Computed values

H2 adsorbed on Rh(111) precovered with 3.0 PF3 per nm² (1.01 nm² cell) was studied in rev-vdW-DF2 (remark: it may split as it lands), where its d_min(H–Rh), adsorbate H to surface Rh equals 1.67 Å and its intra-adsorbate H–H bond length equals 0.95 Å.